Calculated properties

Task: estimate the PBEsol ΔSCF on r²SCAN+rVV10 geometries result for a Cl atom (in Cl3OW; bonded to W) of reacted WOCl4 (split into Cl3OW (on Ru) and Cl (on Ru)) on clean Ru(0001) (coverage 0.99 × 10¹⁴ cm⁻²) (remark: not checked against measurements; other products may be lower).
Answer: Cl 2p3/2 core-electron binding energy shift (ΔCEBE) relative to Cl bound to W in an isolated WOCl<sub>4</sub> molecule once the adsorbate-free substrate's work function is added -2.34 eV